monoclinic RbSrPO4 (rubidium strontium phosphate) in P2_1/m, monoclinic
functional: DFT-r2SCAN
electron mass (at 11° from [101]): 0.47 m_e
electron mass (along b): 0.50 m_e
electron mass (at 4° from [10−1]): 0.51 m_e

tetragonal N1 O2 Pa1 Sr1 in I4/mcm, tetragonal
functional: DFT-r2SCAN
electron mass (in the ab plane): 5.0 m_e
electron mass (along c): 14 m_e

monoclinic Er1 Pm2 Te6 Tl3 in C2/m, monoclinic
functional: r²SCAN+rVV10
electron mass (along a): 0.41 m_e
electron mass (along b): 0.46 m_e
electron mass (normal to the ab plane): 4.1 m_e

tetragonal Ca2MgSi2O7 (dicalcium magnesium disilicate) in P-42_1m, tetragonal
functional: DFT-r2SCAN
electron mass (in the ab plane): 0.49 m_e
electron mass (along c): 0.56 m_e

trigonal Ho1 I6 Rb1 Sn1 in P312, trigonal
functional: r²SCAN+rVV10
electron mass (in the ab plane): 2.1 m_e
electron mass (along c): 4.3 m_e

tetragonal Ca1 Na2 S4 U1 in I-4m2, tetragonal
functional: DFT-r2SCAN
electron mass (in the ab plane): 4.6 m_e
electron mass (along c): 10 m_e

tetragonal Ba2 F1 O3 Sc1 in I4mm, tetragonal
functional: DFT-r2SCAN
electron mass (in the ab plane): 0.53 m_e
electron mass (along c): 0.70 m_e

monoclinic Ag3 Cl7 Sn1 in Cm, monoclinic
functional: r²SCAN+rVV10
electron mass (along b): 0.39 m_e
electron mass (at 5° from [10−1]): 0.51 m_e
electron mass (at 12° from [101]): 0.73 m_e